First-principles data

- Sb2S3 (antimony trisulfide), free-standing 2D crystal: AM05 IP 5.92 eV
- GaAlSb2 (space group R3m), (11-20) surface, 8.8 Å film: DFT-r2SCAN electron affinity (EA) 4.00 eV
- ordered Al0.5Ga0.5As (space group I-4m2): DFT-PBE a 8.141 Å, cell parameter along the c axis 11.48 Å
- CdCl2 (cadmium chloride) (space group R-3m), free-standing 2D crystal, 2 layers: PBE+D3(BJ) average nearest-neighbor distance 2.654 Å, distance between the outermost atomic planes 8.794 Å, average layer spacing d_avg 5.893 Å
- tetragonal lead titanate, In incorporated on the Pb sublattice, 25% In: LAK total spin magnetic moment of the cell 1 Bohr magnetons, largest on-site spin moment 0.431 Bohr magnetons
- InAlAsSb (space group P3m1): DFT-PBEsol DOS within ~0.4 eV of EF 0.060 states/eV per atom
- B2 AgCd(110), 4.7 Å film: r2SCAN+D3(BJ) WF 4.09 eV
- Ba2SrHf2TiO9 (space group Cmmm): DFT-PBEsol cell volume per atom 13.5 Å3/atom
- R-Nb2O5 (space group C2/m), (110) surface, 11.0 Å film: LAK electron affinity (EA) 4.14 eV; vs measured: Nb2O5 (phase not stated): electron affinity 4.33 eV
- ordered GeS0.5Te0.5(010) (space group Cm), 4.0 Å film: DFT-r2SCAN electron affinity (EA) 3.97 eV
- ZrTa2C3 (space group P-3m1): DFT-PBEsol a 3.189 Å, cell parameter along the c axis 7.828 Å
- ordered W0.25Mo0.75Se2 (space group Pmm2), Fe incorporated on the Mo sublattice (site 2 of 3), 1 in 6: PBE+D3(BJ) substitutional energy 2.31 eV